* 3C-GaP, titanium atom occupying a gallium lattice site, charge +1, atom: P with 1 Ti at 2.39 Å and 3 Ga at 2.39 Å, 2.4 Å from the defect: r2SCAN ΔSCF (remark: such values missed their lab check, which had only other elements; one k-point can split like atoms by about 0.3 eV) P 2p core-level shift (CLS) referenced to the ideal bulk crystal 0.16 eV, P 2p BE shift due to initial-state effects, relative to the perfect lattice 0.19 eV, final-state term of the P 2p CLS (referenced to the defect-free bulk) -0.03 eV